Simulation summary

the RPA on a second structure type (on r2SCAN's orbitals) gives MgPdTe (F$\bar{4}$3m) a ΔE$_{RPA}$ (ZrBeSi-type phase − this phase) of 288 meV atom⁻¹.

the RPA on a second structure type (on r2SCAN's orbitals) gives MgCuP (F-43m) a ΔE$_{RPA}$ (ZrBeSi-type phase − this phase) of -53 meV atom⁻¹.